Calculated properties

Crystal, Space group, Functional, Remark, ΔH_mix relative to Ga2SeS (C2/m) and Ga2TeS (C2/m) [meV/atom]
Ga4TeSeS2, "Cm, monoclinic", MS2, doubtful: it includes the strain energy of another functional's geometry, 6.77